Simulation summary

Calculations on TlV3O8 (P21/m) with hybrid DFT (HSE06) yield a computed smallest valence-to-conduction band separation at the same k-point of 2.86 eV.
Calculations on the Ca-Zn compound CaZn11 (I4_1/amd) with DFT (r2SCAN) yield a formation energy of -0.2 eV atom⁻¹.
With DFT (r2SCAN), we obtain for a (11-20)-oriented surface of LaPt2B (lanthanum platinum boride) (P6_222) a workfunction of 3.2 eV.
With r2SCAN's bands fitted to HSE06's (with spin-orbit coupling), we obtain for YScSe3 (yttrium scandium selenide) (Cmcm) an input bandgap (HSE06+SOC) of 0.80 eV.
With DFT (r2SCAN), we obtain for ScIrGe (scandium iridium germanide) (Pnma) a shear modulus of 78 GPa and a Young's modulus E of 202 GPa.
Calculations on Tb3Co2Ge4 (terbium cobalt germanide) (C2/m) with DFT (r2SCAN) yield a B0 of 98 GPa.
With r2SCAN+U, we obtain for MgCoSiO4 (Pnma) a thermal-conductivity-weighted median phonon mean free path Λ50 at 300 K (Boltzmann transport, r2SCAN with Hubbard U) of 23.5 nm and a four-phonon scattering fraction for heat-carrying modes at 300 K from the Boltzmann transport equation with r2SCAN+U of 6.1 %.
With HSEsol, of the electrons alone, at long wavelengths, we obtain for AgMg2AlTe4 (silver magnesium aluminum telluride) (I-42m) a birefringence Δn of 0.042 and an index of refraction of 2.449.
Calculations on MgCdZn2Se4 (magnesium cadmium zinc selenide) (I-42m) with DFT (r2SCAN) yield a r2SCAN phonon thermal conductivity in the a direction at 300 K from Boltzmann transport theory of 7.63 W/mK, a phonon thermal conductivity along b at 300 K from r²SCAN Boltzmann transport calculations of 7.63 W/mK, a κph ∥ c (300 K, BTE, r2SCAN) of 7.00 W/mK, a MFP below which phonons contribute 50% of κ_lat at 300 K (r²SCAN, BTE) of 112.7 nm, an average lattice thermal conductivity κL at 300 K without isotope scattering (Boltzmann transport equation, r2SCAN) of 7.67 W/mK and a four-phonon scattering fraction for heat-carrying modes at 300 K from the Boltzmann transport equation with r2SCAN of 15.8 %.
Calculations on YOs2Si2 (yttrium osmium silicide) (I4/mmm) with DFT (r2SCAN) yield a shear modulus of 92 GPa and a Young's modulus E of 236 GPa.
With DFT (r2SCAN), we obtain for Mg3NiSi3 (magnesium nickel silicide) (C2/m) a calculated density of 3.09 g/cm^3, an energy above the convex hull of competing phases of 59 meV per atom, an atomization energy per atom of 3.62 eV atom⁻¹ and a N(EF) of 0.29 per eV per atom.
Calculations on ZrSn(BO3)2 (R-3) with r2SCANh, of the electrons alone, at long wavelengths yield a birefringence Δn of 0.083 and an index of refraction of 2.018.
With r2SCAN+rVV10, we obtain for the (010) surface of BaCaZnP2 (Cmc21) a γ_surf of 0.9 J m-2.
With DFT-PBEsol, we obtain for the Zr-Cu-Ag compound ZrCu4Ag (F-43m) a mean atomic volume of 14 Å3/atom.
Calculations on LaAgZnAs2 (lanthanum silver zinc arsenide) (P3m1) with r2SCAN+rVV10 yield a B0 of 77 GPa.
With DFT (r2SCAN), we obtain for Cu4CdZnSn2S8 (P-42m) a total magnetic moment per atom of 0.0 μB/atom.
With GW (G0W0@HSE06), we obtain for RuP3 (ruthenium phosphide) (P-1) (start: HSE06) a computed bandgap of 1.8 eV.
With vdW-DF3-opt2, we obtain for 1T-titanium(IV) telluride a formation energy of -0.7 eV atom⁻¹. Experiment gives it a formation enthalpy of -50.9 kcal/mol.
With DFT (r2SCAN), we obtain for dicobalt germanide (Pnma) a width of the photon-energy interval showing hyperbolic behaviour of 0.00 eV, a C*ab of 5, a CIELAB lightness of 78.8, an a* value of 1, a b* (yellowness/blueness) of 5 and a minimum plasma energy over polarizations of 2.93 eV.
Calculations on Ba2HgS3 (Pnma) with hybrid DFT (HSE06) yield a drain-induced barrier lowering (DIBL) of the n-channel transistor of 59 mV/V, a μn along the channel of 78.0 cm²/Vs, a polar optical phonon scattering rate of channel electrons of 99.3 per ps and a sub-threshold swing S of the n-type device of 71 mV per decade.
With r2SCAN+rVV10, we obtain for K2Sb3S6 (C2/m) a current spin polarization P (majority minus minority) of 0.00 %, a root mean square Fermi velocity of 2.26 10⁵ m/s, an ωp,min over all directions of 0.51 eV, a ρλ product of 37.6 10⁻¹⁶ Ω m², a resistivity–mean free path product along the most favorable axis of 25.1 10⁻¹⁶ Ω m² and a highest ρλ among the transport axes of 379.5 10⁻¹⁶ Ω m².
Calculations on ScInSe2 (scandium indium selenide) (R-3m) with DD-r2SCANH with spin-orbit coupling yield a minimum direct energy gap less the fundamental gap with the dielectric-dependent hybrid DD-r²SCANH of 0.72 eV.
Calculations on Ag2BeGeO4 (I-4) with strained cells' stresses (r2SCAN) yield a longitudinal modulus M passed to AMSET of 169 GPa.
Calculations on Ba2Cu(AsO4)2 (C2/m) with DFT (r2SCAN) (remark: without LO-TO splitting) yield a top zone-centre optical mode of 884 cm⁻¹.